With r²SCAN, we obtain for interstitial H near the interface of SiO2 on the polar faces of 4H-SiC (0.3 Å into the amorphous SiO2 from interface 2, the C face, (000-1), of 4H-SiC against SiO2, bonded to 1 C + 1 Si at charge +1, bonded to 1 Si at charge -1) (remark: one site in one model; not converged with the cell's size; its depth differs with its charge; the same calculation in HSE06 missed its lab check) a transition level above valence band of 4H-SiC (0/-1) of 1.66 eV.